Computed values

## the aqueous cleavage of the Ge-Ge bond of GeH3-GeH3 (a cluster model of germanium) by F⁻, 3 further explicit waters, etchant at 1 mol/L, direct path with no adduct
DLPNO-CCSD(T)/CBS//B3LYP-D4 plus ωB97M-V/SMD solvation results
remark: this method missed its lab check; the change with temperature is unreliable; ωB97M-V's barriers for Ge and SiGe are far above those from measured etch rates
log10 of the Eyring rate per bond in s⁻¹ (80 °C, 1 mol/L of etchant): -13.3